Al$_{3}$Os$_{2}$ (space group I4/mmm), isolated 1.27 nm thick (101) slab, 21-atomic-layer slab with two Al-terminated surfaces, each cleaved 0.59 Å above the underlying Al layer
functional: r2SCAN meta-GGA
remark: not checked against measurements; magnetic here, unlike the bulk, perhaps spuriously
excess energy over the bulk crystal (0 K, surplus atoms referred to Al metal): 0.246 eV/atom
excess energy per nominal surface area (0 K, surplus atoms referred to Al metal): 1.84 J/m²

HZO (space group Pc), strontium-aluminum pair (Sr$_{\mathrm{Hf}}$–Al$_{\mathrm{Hf}}$), polar orthorhombic phase, Hf and Zr in alternate (001) planes, charge -3, atom: Al with 5 O at 1.82 to 2.18 Å, part of the defect
functional: HSE06 ΔSCF on r2SCAN geometries
remark: such values missed their lab check, which had only other elements
core-level Al 2p binding-energy shift (relative to Al on Hf's site at charge -1): -0.48 eV

rhodium silicide (space group Pnma), I$_{\mathrm{i}}$ diffusion, at rest I takes a site of Si and pushes that atom out, at the highest saddle for diffusion within the (100) plane, I next to 4 Rh and 6 Si, host Si/Rh displaced off the lattice sites
functional: r2SCAN meta-GGA
Bader charge of I: 0.06 e
Bader volume of I: 20.2 Å³

one H$_{2}$ molecule on free-standing single-layer 1H-MoSe$_{2}$ with one Se atom removed from the top face
functional: r2SCAN+rVV10
remark: r2SCAN+rVV10 missed its lab check on the few such cases measured; one such state, which may not be the lowest
energy relative to the free gas (dissociated and chemisorbed): -0.059 eV